DFT results

HSE06 on r²SCAN geometries run on InGaZnO4 in a low-density amorphous state at 4.75 g/cm³, O atom (neighbours Ga at 1.86 Å (which has 4 O), In at 2.10 Å (3 O), In at 2.19 Å (6 O); 2.96 Å from the defect) at an O vacancy holding one H (charge 0; as H on metal; the missing O was bonded to 2 In and 1 Zn; nearest metals Zn at 1.7 Å, In at 2.3 Å, In at 2.4 Å, Ga at 3.2 Å and Ga at 3.7 Å) (remark: a learned potential made the glass; this form is never the stable one in HSE06) finished: l = 0 component of the spin population in the atom's PAW augmentation sphere = 0.009 electrons, p-orbital spin population in the atom's PAW sphere = 0.047 electrons